Relaxed structures from a DFT study of F on O's site next to a vacancy of Zr in ZrSiO4 (I41/amd)

They can include metastable forms and reference structures, such as a clean host or a free molecule. Learned potentials proposed many of the starting structures, and made any amorphous part.

A periodic cell (FO119Si30Zr29, charge -1), relaxed in HSE06:
179
Lattice="-9.9233 3.3078 -8.9489 3.3078 9.9233 8.9489 9.9233 -3.3078 -8.9489" pbc="T T T"
O -0.384 1.746 -15.4
Si -0.09 0.202 -14.777
O 1.476 3.335 -14.302
O 1.194 0.104 -13.804
Zr 3.305 0.012 -13.411
Si 0.19 3.213 -13.417
O -3.307 2.059 -12.998
O 3.427 2.083 -12.957
O -0.109 4.473 -12.442
O 0.12 2.066 -12.263
Si -3.275 3.287 -11.951
Si 3.365 3.315 -11.906
O 2.099 -0.011 -11.508
O 4.527 -0.02 -11.501
O 2.094 6.601 -11.505
O -4.504 3.331 -10.884
O 2.113 3.351 -10.874
O -2.081 3.268 -10.848
O 4.548 3.302 -10.806
Zr -6.598 3.302 -10.46
Si 3.31 -0.008 -10.433
Zr 0.004 3.299 -10.438
Si 3.306 6.622 -10.428
O 0.007 5.392 -10.052
O 6.607 -1.211 -10.018
O -0.006 1.215 -9.98
O 6.61 1.212 -10.018
O -3.345 1.208 -9.362
O 3.276 1.218 -9.372
O -3.306 5.391 -9.368
O 3.319 5.411 -9.35
O 3.295 7.826 -9.332
Si 0.01 6.607 -8.969
Si 6.598 0.002 -8.926
Zr -3.307 3.288 -8.948
Zr 3.318 3.309 -8.948
O -7.836 3.371 -8.561
O -5.407 3.313 -8.535
O -1.213 3.316 -8.525
O 1.216 3.32 -8.536
O 5.385 3.312 -8.5
O 1.203 -0.006 -7.854
O 5.31 -0.007 -7.916
O -1.204 6.598 -7.891
O 1.227 6.614 -7.891
O 5.38 6.654 -7.879
O 7.699 0.012 -7.778
Zr 3.287 0 -7.453
Si -6.637 3.335 -7.469
Si 0.005 3.312 -7.452
Zr -3.281 6.607 -7.461
Zr 3.307 6.639 -7.459
Si 6.612 3.317 -7.444
O 3.296 9.14 -7.087
O -3.312 2.103 -7.043
O 3.292 2.117 -7.048
O -3.309 4.527 -7.037
O 3.306 4.566 -7.032
O 6.58 -2.134 -6.37
O 0.006 2.095 -6.384
O 6.599 2.113 -6.361
O 0.013 4.53 -6.383
O 6.61 4.543 -6.378
O -6.632 4.558 -6.4
O 0.022 8.687 -6.404
Zr 6.617 -0.028 -6.062
Si -3.313 3.309 -5.962
Si 3.307 3.33 -5.976
Zr 0.009 6.615 -5.958
Zr 6.622 6.635 -5.965
Zr -6.551 6.624 -5.894
O 8.906 -0.623 -5.554
O 4.532 0.005 -5.571
O 2.115 6.701 -5.57
O 4.514 6.691 -5.578
O 2.097 -0.008 -5.543
O -4.473 6.607 -5.549
O -2.065 6.615 -5.547
O -4.53 3.309 -4.891
O -2.093 3.311 -4.895
O 2.092 3.321 -4.905
O 4.521 3.314 -4.903
O 8.71 3.339 -4.877
O -2.106 9.898 -4.889
O 2.056 9.855 -4.758
Si 3.326 -0.007 -4.487
Zr 6.629 3.298 -4.481
Si -3.272 6.613 -4.461
Si 3.32 6.653 -4.478
Zr -0.005 3.304 -4.449
Zr -0.032 9.905 -4.442
O 0.013 1.196 -4.075
O 6.741 1.172 -4.104
O 0.027 5.401 -4.05
O 6.598 5.408 -4.061
O -0.01 7.82 -4.067
O 6.6 7.839 -4.056
O -6.47 7.848 -4.01
O -3.313 1.215 -3.385
O 3.321 1.21 -3.417
O -3.286 5.397 -3.396
O 3.313 5.41 -3.442
O 9.904 5.398 -3.408
O -3.309 7.833 -3.398
O 3.359 7.842 -3.384
Zr -3.288 3.308 -2.962
Zr 3.289 3.311 -3.022
Zr 9.917 3.299 -3.013
Si 0.01 6.617 -2.965
Si 6.605 6.619 -2.984
Zr -3.317 9.915 -2.98
Zr 3.299 9.91 -2.912
O -1.204 3.262 -2.579
O 1.227 3.257 -2.584
O 5.405 3.276 -2.582
O 7.832 3.301 -2.565
O -1.23 9.894 -2.549
O 1.202 9.903 -2.504
O -5.401 9.965 -2.548
O 1.235 -0.079 -1.97
O 1.261 6.675 -1.951
O 5.396 6.61 -1.907
O 7.823 6.617 -1.913
O -1.231 6.654 -1.936
Si 0.01 3.282 -1.459
Si 6.614 3.294 -1.499
Zr -3.271 6.613 -1.47
Zr 3.291 6.625 -1.491
Zr 9.914 6.623 -1.497
Si -0.025 9.881 -1.452
O 3.34 2.087 -1.094
O 3.336 4.525 -1.102
O 9.924 4.517 -1.085
O -3.335 8.721 -1.066
O -3.301 11.151 -1.072
O 3.323 8.709 -1.045
O 0.03 4.629 -0.637
O 0.018 1.969 -0.539
O 6.607 4.51 -0.425
O -0.028 8.686 -0.37
O 6.589 8.7 -0.413
Zr -0.011 0.05 -0.129
Si 3.393 3.308 -0.06
Zr 6.611 6.612 -0.003
Si -3.32 9.937 0.002
Si 3.296 9.92 0.029
Zr -0.002 6.473 0.077
O -2.117 6.642 0.416
O 2.119 6.61 0.404
O 4.536 6.596 0.427
O 8.701 6.594 0.414
O 11.127 6.647 0.383
F 2.127 3.31 0.934
O 4.524 3.311 1.074
O -2.121 9.942 1.09
O 2.083 9.926 1.092
Si 3.313 6.6 1.491
Si 9.928 6.601 1.479
Zr -0.014 9.907 1.495
O 6.617 5.388 1.91
O -0.012 5.485 1.891
O 6.611 7.821 1.912
O 0.013 7.927 2.005
O 3.315 5.379 2.561
O 3.303 7.815 2.56
O -3.34 12.049 2.564
Si 0.004 6.634 2.978
Si 6.607 6.606 2.982
Zr 3.295 9.919 2.982
O -1.231 9.969 3.419
O 1.217 9.959 3.423
O 1.213 6.606 4.084
O 5.394 6.615 4.056
Zr 3.301 6.606 4.474
Si -0.006 9.933 4.479
O 3.304 8.688 4.853
O 6.652 8.7 5.534
Si 3.314 9.895 5.926
O 2.086 9.853 6.98

A periodic cell (FO119Si30Zr29, charge -3), relaxed in HSE06:
179
Lattice="-9.9233 3.3078 -8.9489 3.3078 9.9233 8.9489 9.9233 -3.3078 -8.9489" pbc="T T T"
O 0.002 1.217 -16.004
Si 0.02 0.002 -14.907
O 1.202 3.303 -14.504
O 1.322 -0.003 -13.939
Zr 3.292 -0.001 -13.413
Si -0.011 3.307 -13.425
O 3.307 2.099 -13.006
F -3.303 2.101 -12.87
O -0.009 4.535 -12.366
O 0.02 2.12 -12.329
Si 3.31 3.31 -11.932
Si -3.307 3.37 -11.877
O 2.072 0 -11.542
O 4.513 0.007 -11.499
O 2.103 6.614 -11.498
O 2.1 3.33 -10.854
O 4.522 3.291 -10.859
O -4.531 3.308 -10.849
O -2.085 3.315 -10.843
Si 3.267 0.007 -10.456
Si 3.351 6.615 -10.455
Zr -6.639 3.289 -10.43
Zr 0.02 3.298 -10.428
O 6.616 1.235 -10.053
O 6.604 -1.194 -10.027
O 0.065 1.259 -9.968
O 0.006 5.402 -10.041
O 3.268 1.221 -9.375
O -3.328 5.386 -9.376
O 3.352 5.398 -9.378
O 3.331 7.833 -9.38
O -3.308 1.224 -9.314
Si 0.009 0.008 -8.953
Si 6.609 0.033 -8.974
Zr -3.306 3.287 -8.914
Zr 3.313 3.313 -8.948
Si 0.005 6.605 -8.939
Zr 3.285 9.92 -8.937
O -7.834 3.334 -8.516
O -5.399 3.312 -8.531
O -1.21 3.336 -8.514
O 5.397 3.286 -8.524
O 1.226 3.354 -8.514
O 1.215 -0.001 -7.855
O 5.383 0.081 -7.917
O 7.836 0.078 -7.915
O -1.244 6.56 -7.921
O 1.254 6.565 -7.922
O 5.4 6.617 -7.853
Zr 3.297 -0.01 -7.468
Si -6.61 3.315 -7.454
Si 6.615 3.304 -7.456
Zr -3.284 6.623 -7.46
Zr 3.296 6.622 -7.46
Si 0.007 3.354 -7.437
O 3.31 8.714 -7.06
O -3.311 2.092 -7.016
O 3.306 2.086 -7.036
O -3.325 4.517 -7.033
O 3.332 4.516 -7.041
O -0.001 8.6 -6.615
O 6.612 -1.944 -6.549
O 0.009 2.104 -6.397
O 6.617 2.095 -6.38
O -6.577 4.538 -6.393
O 6.614 4.52 -6.383
O 0.002 4.547 -6.35
Zr -0.001 0.009 -5.972
Zr 6.613 -0.047 -6.048
Si -3.313 3.311 -5.951
Si 3.315 3.304 -5.967
Zr -6.615 6.619 -5.968
Zr 6.615 6.622 -5.976
Zr 0.005 6.766 -5.895
O -2.118 6.597 -5.568
O 2.123 6.591 -5.562
O 2.103 0.004 -5.548
O 4.541 -0.017 -5.541
O 8.687 -0.017 -5.541
O -4.536 6.629 -5.546
O 4.54 6.617 -5.534
O -4.524 3.31 -4.879
O -2.097 3.3 -4.885
O 2.106 3.3 -4.89
O 4.533 3.302 -4.897
O 8.703 3.303 -4.893
O -2.203 9.947 -4.854
O 2.2 9.937 -4.849
Si 3.318 0.002 -4.474
Zr 0.002 3.325 -4.482
Zr 6.619 3.301 -4.482
Si -3.312 6.616 -4.481
Si 3.314 6.608 -4.471
O 0.001 1.215 -4.065
O 6.615 1.189 -4.062
O 6.618 5.386 -4.053
O 0.001 7.722 -4.091
O -6.628 7.828 -4.058
O 6.627 7.818 -4.058
O 0.005 5.29 -3.951
O -3.316 1.213 -3.398
O 3.324 1.227 -3.411
O -3.305 5.393 -3.418
O 3.31 5.384 -3.405
O 9.922 5.395 -3.4
O -3.327 7.81 -3.39
O 3.33 7.803 -3.382
Si -0.005 0.008 -2.986
Zr -3.314 3.313 -2.983
Zr 3.303 3.306 -2.978
Zr 9.938 3.306 -2.97
Si 0.004 6.592 -2.985
Si 6.615 6.606 -2.984
Zr -3.175 9.925 -3.049
Zr 3.173 9.921 -3.046
O 5.405 3.294 -2.571
O 7.83 3.289 -2.567
O -5.381 9.926 -2.596
O -1.225 3.271 -2.549
O 1.226 3.262 -2.549
O -1.339 9.95 -2.327
O 1.338 9.954 -2.325
O 1.204 0.024 -1.906
O -1.209 6.61 -1.885
O 1.215 6.61 -1.886
O 5.406 6.599 -1.907
O 7.834 6.61 -1.917
Si 0 3.299 -1.493
Si 6.616 3.297 -1.491
Zr -3.298 6.645 -1.498
Zr 3.304 6.637 -1.484
Zr 9.92 6.619 -1.463
Si -0.001 9.928 -1.487
O 3.319 2.09 -1.07
O 3.309 4.521 -1.075
O 9.921 4.519 -1.068
O -3.363 8.682 -1.03
O 3.358 8.685 -1.027
O -3.372 11.175 -1.024
O -0.007 2.093 -0.41
O 0.016 4.518 -0.424
O 6.618 4.518 -0.431
O 0.002 8.711 -0.372
O 6.596 8.716 -0.428
Si 3.314 3.307 -0.001
Zr 0.002 6.631 -0.006
Zr 6.629 6.617 0.005
Si -3.322 9.926 -0.005
O -2.091 6.613 0.428
O 2.088 6.611 0.42
O 4.521 6.598 0.431
O 8.707 6.657 0.394
O 11.132 6.655 0.395
O 2.093 3.299 1.068
O 4.526 3.319 1.072
O -2.102 9.918 1.074
O 2.101 9.936 1.079
Zr 0 3.298 1.482
Si 3.3 6.616 1.495
Si 9.919 6.646 1.522
Zr -0.001 9.917 1.481
O 0.001 5.392 1.917
O 6.617 5.407 1.885
O 0.002 7.826 1.927
O 6.602 7.834 1.885
O 3.262 5.391 2.554
O 3.271 7.842 2.553
O -3.27 12.013 2.552
Si 0.001 6.607 2.989
Si 6.592 6.62 2.986
O -1.216 9.914 3.405
O 1.215 9.928 3.408
O 5.291 6.61 3.954
O 1.208 6.613 4.069
Zr 3.32 6.62 4.482
Si -0.002 9.921 4.48
O 3.303 8.717 4.891
O 6.592 8.736 5.567
O 2.085 9.924 7.03

A periodic cell (FO119Si30Zr29, charge -1), relaxed in DD-r2SCAN (25.7% exact exchange):
179
Lattice="-9.8774 3.2925 -8.9279 3.2925 9.8774 8.9279 9.8774 -3.2925 -8.9279" pbc="T T T"
O -0.385 1.714 -15.375
Si -0.089 0.179 -14.748
O 1.461 3.312 -14.274
O 1.19 0.095 -13.784
Zr 3.291 0.009 -13.383
Si 0.18 3.191 -13.396
O -3.287 2.046 -12.966
O 3.407 2.07 -12.927
O -0.119 4.449 -12.429
O 0.114 2.051 -12.247
Si -3.258 3.27 -11.927
Si 3.348 3.297 -11.883
O 2.089 -0.012 -11.48
O 4.508 -0.022 -11.472
O 2.082 6.567 -11.478
O -4.484 3.315 -10.869
O 2.1 3.336 -10.861
O -2.071 3.25 -10.829
O 4.526 3.286 -10.79
Si 3.296 -0.007 -10.412
Zr -6.567 3.285 -10.44
Zr 0.004 3.28 -10.419
Si 3.29 6.59 -10.409
O 6.58 -1.21 -9.994
O -0.004 1.209 -9.955
O 6.583 1.205 -9.994
O 0.007 5.364 -10.029
O 3.263 1.213 -9.358
O -3.292 5.362 -9.354
O -3.33 1.199 -9.348
O 3.304 5.386 -9.336
O 3.279 7.792 -9.324
Si 0.009 6.573 -8.951
Si 6.577 -0.002 -8.909
Zr -3.292 3.27 -8.931
Zr 3.302 3.297 -8.93
O -5.383 3.294 -8.515
O -1.209 3.298 -8.503
O 1.211 3.304 -8.514
O 5.359 3.295 -8.48
O -7.805 3.35 -8.534
O 5.295 -0.009 -7.906
O -1.2 6.564 -7.881
O 1.222 6.581 -7.881
O 5.354 6.624 -7.869
O 1.202 -0.008 -7.844
O 7.677 0.006 -7.772
Si -6.606 3.315 -7.454
Zr 3.279 0.001 -7.438
Si 0.005 3.294 -7.439
Si 6.581 3.3 -7.431
Zr -3.267 6.574 -7.447
Zr 3.291 6.623 -7.442
O 3.278 9.062 -7.066
O -3.296 2.087 -7.025
O 3.279 2.108 -7.03
O -3.294 4.503 -7.02
O 3.291 4.55 -7.013
O 6.55 -2.126 -6.362
O 0.007 2.082 -6.378
O 6.57 2.099 -6.356
O -6.599 4.534 -6.394
O 0.013 4.508 -6.377
O 6.577 4.52 -6.372
O 0.021 8.643 -6.397
Zr 6.6 -0.03 -6.053
Si -3.297 3.29 -5.952
Si 3.293 3.317 -5.966
Zr 6.592 6.601 -5.954
Zr -6.524 6.591 -5.891
Zr 0.009 6.581 -5.947
O 8.863 -0.64 -5.551
O 4.519 0.004 -5.555
O 2.103 6.67 -5.552
O 4.495 6.66 -5.561
O 2.092 -0.009 -5.529
O -4.455 6.574 -5.536
O -2.056 6.581 -5.532
O -4.509 3.29 -4.889
O -2.082 3.293 -4.892
O 2.082 3.305 -4.903
O 4.502 3.298 -4.9
O 8.667 3.323 -4.875
O -2.096 9.85 -4.886
O 2.046 9.8 -4.756
Si 3.317 -0.009 -4.481
Zr 6.597 3.28 -4.474
Si -3.259 6.58 -4.455
Si 3.305 6.62 -4.469
Zr -0.003 3.286 -4.442
Zr -0.032 9.856 -4.436
O 0.014 1.189 -4.064
O 6.716 1.165 -4.093
O -0.012 7.782 -4.055
O 0.027 5.372 -4.038
O 6.567 5.378 -4.049
O -6.444 7.81 -4.004
O 6.571 7.801 -4.044
O -3.297 1.206 -3.387
O 3.309 1.204 -3.417
O -3.273 5.369 -3.397
O 3.298 5.381 -3.441
O 9.86 5.368 -3.408
O -3.295 7.795 -3.399
O 3.345 7.804 -3.381
Zr -3.272 3.29 -2.959
Zr 3.273 3.293 -3.017
Zr 9.87 3.279 -3.011
Si 0.01 6.584 -2.961
Si 6.575 6.585 -2.98
Zr -3.302 9.867 -2.977
Zr 3.284 9.861 -2.908
O -1.199 3.245 -2.571
O 1.223 3.238 -2.578
O 5.377 3.257 -2.573
O 7.796 3.284 -2.557
O -1.225 9.845 -2.541
O -5.376 9.917 -2.542
O 1.199 9.854 -2.496
O 1.231 -0.079 -1.972
O 1.255 6.644 -1.953
O -1.226 6.62 -1.938
O 5.371 6.577 -1.91
O 7.789 6.583 -1.917
Si 0.012 3.265 -1.459
Si 6.583 3.276 -1.499
Zr -3.257 6.58 -1.47
Zr 3.277 6.592 -1.489
Zr 9.869 6.589 -1.498
Si -0.025 9.831 -1.452
O 3.317 2.073 -1.086
O 3.315 4.502 -1.095
O 9.879 4.495 -1.08
O -3.321 8.678 -1.062
O -3.286 11.098 -1.068
O 3.31 8.666 -1.04
O 0.036 4.605 -0.643
O 0.022 1.96 -0.543
O 6.575 4.488 -0.432
O -0.027 8.64 -0.377
O 6.561 8.659 -0.42
Zr -0.011 0.047 -0.127
Si 3.37 3.29 -0.059
Zr 6.582 6.581 -0.006
Si -3.305 9.889 -0.001
Si 3.284 9.872 0.026
Zr -0.003 6.443 0.075
O -2.107 6.611 0.417
O 2.108 6.581 0.405
O 4.517 6.564 0.428
O 8.662 6.561 0.414
O 11.079 6.613 0.387
F 2.116 3.292 0.937
O 4.502 3.293 1.063
O -2.109 9.892 1.078
O 2.074 9.877 1.081
Si 3.298 6.569 1.483
Si 9.882 6.568 1.473
Zr -0.013 9.857 1.489
O -0.015 5.447 1.89
O 6.587 5.361 1.906
O 6.583 7.785 1.909
O 0.016 7.879 1.997
O 3.299 5.352 2.544
O 3.289 7.779 2.546
O -3.322 11.988 2.55
Si 0.003 6.593 2.967
Si 6.577 6.574 2.971
Zr 3.284 9.872 2.972
O -1.225 9.915 3.411
O 1.214 9.908 3.415
O 5.368 6.583 4.037
O 1.208 6.569 4.066
Zr 3.285 6.573 4.459
Si -0.005 9.882 4.465
O 3.29 8.645 4.845
O 6.624 8.657 5.512
Si 3.3 9.848 5.91
O 2.076 9.808 6.958

A periodic cell (FO119Si30Zr29, charge -3), relaxed in DD-r2SCAN (25.7% exact exchange):
179
Lattice="-9.8774 3.2925 -8.9279 3.2925 9.8774 8.9279 9.8774 -3.2925 -8.9279" pbc="T T T"
O -0.001 1.212 -15.963
Si 0.01 0.002 -14.873
O 1.198 3.288 -14.466
O 1.307 -0.005 -13.91
Zr 3.274 -0.003 -13.383
Si -0.009 3.291 -13.394
O 3.289 2.087 -12.971
F -3.289 2.089 -12.848
O 0.023 2.109 -12.306
O -0.009 4.514 -12.342
Si -3.293 3.345 -11.853
Si 3.294 3.294 -11.905
O 2.058 -0.002 -11.511
O 4.49 0.006 -11.468
O 2.094 6.583 -11.467
O -4.512 3.286 -10.832
O -2.075 3.293 -10.827
O 2.089 3.315 -10.834
O 4.502 3.274 -10.839
Si 3.249 0.005 -10.433
Zr -6.609 3.273 -10.407
Zr 0.019 3.282 -10.405
Si 3.337 6.584 -10.431
O 6.573 -1.19 -9.998
O 6.584 1.229 -10.024
O 0.005 5.375 -10.014
O 0.065 1.252 -9.941
O 3.25 1.215 -9.359
O -3.313 5.357 -9.361
O 3.338 5.371 -9.362
O 3.317 7.797 -9.365
O -3.294 1.218 -9.296
Si 6.578 0.032 -8.951
Si 0.009 0.007 -8.934
Zr -3.291 3.27 -8.894
Zr 3.298 3.297 -8.928
Si 0.005 6.572 -8.918
Zr 3.269 9.874 -8.917
O -7.8 3.318 -8.492
O -5.375 3.296 -8.507
O -1.206 3.321 -8.49
O 1.22 3.34 -8.489
O 5.371 3.268 -8.5
O 5.356 0.079 -7.902
O 7.8 0.076 -7.9
O -1.239 6.526 -7.907
O 1.248 6.531 -7.907
O 1.209 -0.002 -7.842
O 5.373 6.584 -7.84
Zr 3.282 -0.011 -7.451
Si -6.581 3.299 -7.438
Si 0.006 3.34 -7.421
Si 6.584 3.286 -7.439
Zr -3.27 6.591 -7.442
Zr 3.28 6.59 -7.443
O -3.297 2.08 -6.994
O 3.29 2.074 -7.015
O -3.312 4.496 -7.012
O 3.317 4.495 -7.02
O 3.291 8.672 -7.039
O -0.002 8.558 -6.606
O 6.58 -1.939 -6.537
O 0.007 2.095 -6.387
O 6.586 2.082 -6.369
O -6.549 4.516 -6.383
O 6.583 4.498 -6.374
O 0.001 4.528 -6.34
Zr -0.002 0.009 -5.959
Zr 6.582 -0.048 -6.027
Si 3.299 3.288 -5.954
Zr -6.586 6.587 -5.955
Zr 6.584 6.589 -5.963
Si -3.3 3.295 -5.938
Zr 0.004 6.731 -5.878
O -2.108 6.563 -5.55
O 2.09 0.004 -5.531
O 4.519 -0.018 -5.522
O 8.646 -0.017 -5.522
O -4.517 6.596 -5.528
O 2.112 6.557 -5.545
O 4.52 6.585 -5.517
O -4.506 3.293 -4.873
O -2.088 3.285 -4.879
O 2.094 3.285 -4.885
O 4.512 3.285 -4.891
O 8.662 3.287 -4.887
O -2.184 9.902 -4.848
O 2.18 9.892 -4.843
Si 3.3 0.001 -4.464
Zr 0 3.311 -4.472
Zr 6.589 3.283 -4.472
Si -3.298 6.584 -4.47
Si 3.299 6.577 -4.461
O -0.001 1.211 -4.052
O 0 7.695 -4.077
O 6.584 1.18 -4.047
O 6.587 5.358 -4.04
O -6.597 7.792 -4.044
O 6.595 7.782 -4.044
O 0.004 5.273 -3.94
O -3.302 1.208 -3.396
O 3.307 1.221 -3.408
O -3.292 5.365 -3.415
O 3.295 5.357 -3.403
O 9.876 5.368 -3.397
O -3.314 7.773 -3.388
O 3.315 7.767 -3.38
Si -0.006 0.008 -2.98
Zr -3.3 3.296 -2.976
Zr 3.288 3.29 -2.972
Zr 9.892 3.29 -2.963
Si 0.003 6.57 -2.978
Si 6.584 6.574 -2.978
Zr -3.163 9.877 -3.046
Zr 3.16 9.874 -3.043
O 5.378 3.277 -2.561
O 7.794 3.272 -2.557
O -5.353 9.879 -2.586
O 1.22 3.249 -2.54
O -1.221 3.258 -2.54
O -1.332 9.908 -2.319
O 1.33 9.913 -2.318
O 1.198 0.025 -1.908
O -1.205 6.58 -1.886
O 1.211 6.58 -1.887
O 5.379 6.567 -1.909
O 7.798 6.578 -1.919
Si -0.001 3.285 -1.49
Si 6.585 3.28 -1.489
Zr -3.283 6.612 -1.495
Zr 3.289 6.605 -1.482
Zr 9.873 6.588 -1.46
Si -0.002 9.883 -1.485
O 3.303 2.078 -1.064
O 3.294 4.5 -1.068
O 9.875 4.498 -1.06
O -3.348 8.641 -1.026
O 3.342 8.644 -1.023
O -3.359 11.122 -1.018
O -0.008 2.082 -0.416
O 0.015 4.498 -0.429
O 6.587 4.496 -0.436
O 0.001 8.669 -0.378
O 6.563 8.673 -0.433
Si 3.298 3.291 -0.002
Zr 0.002 6.6 -0.007
Zr 6.598 6.585 0.004
Si -3.308 9.879 -0.006
O -2.081 6.58 0.432
O 2.078 6.58 0.424
O 4.502 6.567 0.434
O 8.665 6.625 0.397
O 11.08 6.624 0.397
O 2.082 3.283 1.059
O 4.506 3.302 1.063
O -2.092 9.871 1.065
O 2.09 9.89 1.07
Zr -0.002 3.282 1.478
Si 3.285 6.585 1.491
Si 9.872 6.613 1.518
Zr -0.001 9.871 1.476
O 0.002 5.365 1.917
O 6.589 5.38 1.885
O 0.003 7.79 1.927
O 6.573 7.797 1.885
O 3.249 5.366 2.544
O 3.258 7.806 2.542
O -3.258 11.956 2.541
Si 0.002 6.575 2.982
Si 6.57 6.588 2.978
O -1.212 9.867 3.402
O 1.21 9.881 3.404
O 5.274 6.578 3.942
O 1.205 6.582 4.054
Zr 3.307 6.589 4.47
Si -0.002 9.874 4.469
O 3.288 8.676 4.884
O 6.556 8.694 5.549
O 2.073 9.878 7.007

A periodic cell (FO119Si30Zr29, charge -1), relaxed in r2SCAN:
179
Lattice="-9.9343 3.3114 -8.9818 3.3114 9.9343 8.9818 9.9343 -3.3114 -8.9818" pbc="T T T"
O -0.38 1.721 -15.487
Si -0.089 0.18 -14.839
O 1.466 3.335 -14.369
O 1.198 0.095 -13.866
Zr 3.309 0.009 -13.464
Si 0.183 3.211 -13.476
O -3.309 2.056 -13.044
O 3.425 2.082 -13.005
O -0.119 4.476 -12.504
O 0.121 2.063 -12.319
Si -3.277 3.288 -11.999
Si 3.368 3.316 -11.954
O 2.101 -0.013 -11.549
O 4.536 -0.021 -11.542
O 2.093 6.604 -11.548
O -4.511 3.335 -10.933
O -2.081 3.268 -10.895
O 4.554 3.304 -10.855
O 2.112 3.356 -10.924
Si 3.315 -0.008 -10.474
Zr -6.604 3.304 -10.503
Zr 0.004 3.299 -10.482
Si 3.309 6.628 -10.472
O 6.619 -1.218 -10.054
O 6.623 1.213 -10.055
O 0.007 5.394 -10.09
O -0.004 1.217 -10.016
O -3.349 1.207 -9.405
O 3.282 1.221 -9.414
O -3.31 5.392 -9.41
O 3.323 5.416 -9.392
O 3.297 7.838 -9.38
Si 6.616 -0.001 -8.963
Zr -3.311 3.288 -8.985
Zr 3.321 3.315 -8.983
Si 0.009 6.612 -9.005
O -5.413 3.314 -8.567
O -1.217 3.316 -8.555
O 1.219 3.323 -8.566
O -7.851 3.371 -8.586
O 5.389 3.314 -8.531
O 5.325 -0.009 -7.952
O 1.209 -0.008 -7.891
O -1.208 6.601 -7.928
O 1.229 6.62 -7.928
O 5.385 6.663 -7.916
O 7.726 0.008 -7.82
Zr 3.297 0 -7.483
Si -6.644 3.335 -7.499
Si 0.005 3.313 -7.483
Si 6.619 3.32 -7.476
Zr -3.287 6.611 -7.493
Zr 3.31 6.66 -7.487
O -3.315 2.098 -7.067
O 3.297 2.119 -7.073
O -3.313 4.53 -7.062
O 3.31 4.576 -7.057
O 3.299 9.113 -7.11
O 6.587 -2.137 -6.401
O 0.008 2.093 -6.416
O 6.609 2.111 -6.394
O 0.013 4.535 -6.414
O 6.615 4.548 -6.41
O -6.638 4.561 -6.431
O 0.021 8.692 -6.435
Zr 6.638 -0.03 -6.091
Si -3.316 3.309 -5.988
Si 3.311 3.336 -6.002
Zr 0.009 6.619 -5.983
Zr 6.63 6.64 -5.99
Zr -6.563 6.629 -5.926
O 8.903 -0.637 -5.576
O 2.102 -0.01 -5.563
O 4.545 0.004 -5.591
O -4.483 6.611 -5.569
O -2.068 6.619 -5.566
O 2.114 6.708 -5.586
O 4.522 6.699 -5.595
O -4.536 3.309 -4.917
O -2.093 3.311 -4.921
O 2.093 3.324 -4.931
O 4.529 3.316 -4.929
O 8.717 3.342 -4.905
O -2.107 9.906 -4.915
O 2.057 9.856 -4.785
Si 3.336 -0.009 -4.508
Zr -0.004 3.305 -4.47
Zr 6.636 3.299 -4.501
Si -3.278 6.617 -4.482
Si 3.324 6.658 -4.496
Zr -0.033 9.914 -4.462
O 0.015 1.197 -4.088
O 6.756 1.172 -4.119
O 0.027 5.401 -4.062
O 6.605 5.409 -4.075
O -0.012 7.827 -4.079
O 6.609 7.847 -4.069
O -6.481 7.855 -4.028
O 3.317 5.411 -3.461
O -3.316 1.214 -3.407
O 3.328 1.212 -3.437
O -3.291 5.399 -3.417
O 9.918 5.398 -3.428
O -3.315 7.841 -3.419
O 3.364 7.849 -3.402
Zr -3.291 3.309 -2.977
Zr 3.292 3.312 -3.035
Zr 9.927 3.298 -3.029
Si 0.01 6.622 -2.979
Si 6.613 6.623 -2.998
Zr -3.321 9.924 -2.995
Zr 3.304 9.918 -2.926
O -1.207 3.262 -2.586
O 1.23 3.256 -2.592
O 5.408 3.275 -2.59
O 7.842 3.303 -2.573
O -1.233 9.901 -2.557
O -5.405 9.974 -2.558
O 1.207 9.91 -2.512
O 1.24 -0.078 -1.983
O 1.263 6.68 -1.964
O 5.402 6.614 -1.921
O 7.835 6.621 -1.928
O -1.234 6.658 -1.949
Si 0.011 3.283 -1.467
Si 6.621 3.295 -1.508
Zr -3.275 6.618 -1.479
Zr 3.295 6.63 -1.498
Zr 9.926 6.627 -1.506
Si -0.024 9.887 -1.461
O 3.336 2.085 -1.094
O 3.334 4.529 -1.102
O 9.935 4.522 -1.088
O -3.341 8.727 -1.069
O -3.304 11.164 -1.075
O 3.329 8.715 -1.048
O 0.033 4.629 -0.64
O 0.02 1.973 -0.539
O 6.613 4.514 -0.434
O -0.027 8.689 -0.379
O 6.6 8.707 -0.422
Zr -0.011 0.047 -0.127
Si 3.389 3.309 -0.06
Zr 6.62 6.618 -0.006
Si -3.324 9.946 -0.001
Si 3.303 9.929 0.026
Zr -0.002 6.478 0.077
O -2.118 6.65 0.419
O 2.119 6.618 0.407
O 4.544 6.602 0.429
O 8.711 6.598 0.416
O 11.144 6.651 0.389
F 2.121 3.312 0.939
O 4.527 3.312 1.071
O -2.12 9.949 1.085
O 2.086 9.934 1.088
Si 3.317 6.606 1.493
Si 9.939 6.606 1.482
Zr -0.013 9.913 1.497
O 6.625 5.39 1.917
O -0.015 5.473 1.9
O 6.621 7.83 1.919
O 0.016 7.925 2.009
O 3.318 5.381 2.56
O 3.308 7.824 2.563
O -3.341 12.057 2.566
Si 0.003 6.63 2.984
Si 6.615 6.611 2.989
Zr 3.303 9.928 2.989
O -1.232 9.973 3.432
O 1.222 9.965 3.435
O 1.216 6.606 4.09
O 5.398 6.621 4.062
Zr 3.304 6.61 4.486
Si -0.004 9.939 4.492
O 3.309 8.694 4.873
O 6.663 8.706 5.546
Si 3.319 9.904 5.946
O 2.088 9.865 7
